First-principles data

formula; symmetry; system; functional; remark; result
RbLiMgS2; I-4m2; -; PET-OMAD-S (machine-learned potential); -; "lowest optical phonon at the zone centre (negative if imaginary) 61.98 cm⁻¹; mean lattice thermal conductivity at 300 K 2.178 W/(m K); lattice thermal conductivity across the c axis at 300 K 2.844 W/(m K); lattice thermal conductivity along the c axis at 300 K 0.845 W/(m K); mean lattice thermal conductivity at 300 K with a single isotope of each element 2.235 W/(m K)"
InO8P2Y; I-4m2, No. 119; -; PET-OMAD-S (machine-learned potential); -; volume 11.5 Å³ per atom
D022 TaPt3; I4/mmm; -; PET-MAD-S 1.6 (machine-learned potential); -; bulk modulus 222 GPa
CaGePd3; P4mm, No. 99; -; PET-OMat-S (machine-learned potential); -; volume 19.1 Å³ per atom
Cu3InO6Sc2; C2/m, No. 12; -; DFT (PBEsol); doubtful: it relaxed to a cell whose proportions differ from the given one's by over 8%; energy of formation -2.00 eV per atom
Se4SnTe; C2/m, No. 12; -; rVV10; -; "shear modulus (Hill average) 15.18 GPa; Young's modulus (Hill average) 39.52 GPa; Poisson's ratio (Hill average) 0.302"
LuNaO2; P6_3/mmc, No. 194; pressurized to 4 GPa; r2SCAN meta-GGA; -; volume 12.7 Å³ per atom
Co2Si2TaTi; Amm2, No. 38; -; PET-OMat-S (machine-learned potential); -; volume 13.3 Å³ per atom
Pb5S4Se; C2/m; -; DFT-LDA; -; lowest optical phonon at the zone centre (negative if imaginary) 42.51 cm⁻¹
ordered Ta0.5Nb0.5P; Pmm2, No. 25; -; HSE06 hybrid DFT; -; energy of formation -1.15 eV per atom
CsI2K2ORb; I4mm, No. 107; -; r2SCAN meta-GGA; -; energy of formation -1.60 eV per atom
PdPt3; I4/mmm, No. 139; biaxial ε_∥ = -1.5%, (001) plane; EAM (force field); without LO-TO splitting; top optical phonon 185 cm⁻¹